DFT-r2SCAN predicts that trigonal K₂Ge₄O₇ [No. 164] has a hydrostatic pressure coefficient of the energy gap of -19.5 meV/GPa, a computed band-gap deformation potential dE_g/d ln V of 0.96 eV, a computed direct-gap volume deformation potential a_V of -3.33 eV and a K of 49.4 GPa.